Simulation summary

Compound; Case; Theory; Remark; Result
NH-terminated TiN(111) (1 ML of NH on the sites of the next N layer); "surface Ti atom (bonded to 3 N, and to 2 F of the adsorbate; 1.0 Å above the adsorbate-free surface's top heavy atom) beside reacted XeF2 (split into Xe (with no bond to the surface) and 2 × F (on Ti)), surface concentration Γ = 1.08 nm⁻²"; r2SCAN ΔSCF on r2SCAN+rVV10 geometries; "its lab check passed, but had no case like this; an idealized termination; other products may be lower"; "Ti 2p3/2 core-level shift with respect to the substrate line 1.55 eV; initial-state contribution to the Ti 2p3/2 core-level shift relative to the substrate peak 0.91 eV; screening component of the substrate-referenced titanium 2p3/2 binding-energy shift 0.64 eV"
bare, unpassivated (101) surface of the anatase polymorph of TiO2; "surface Ti atom (bonded to 5 O, and to O of the adsorbate; 0.7 Å below the adsorbate-free surface's top heavy atom) beside intact adsorbed H2O2, surface concentration Γ = 0.86 nm⁻²"; HSE06 ΔSCF on r2SCAN+rVV10 geometries; less sure for a transition metal in a compound; Ti 2p3/2 core-level shift with respect to the substrate line 0.00 eV